First-principles data

L10 AuCu | r²SCAN (remark: doubtful) | mean Fermi velocity ⟨vF⟩: 9.868 10⁵ m/s
ZrVNi2Ge4 [P4mm, #99], on the lattice of ZrTiNi2Ge4 | r²SCAN | mean NN distance: 2.533 Å | ⟨dNN⟩ (V site, 12-fold coordination): 2.772 Å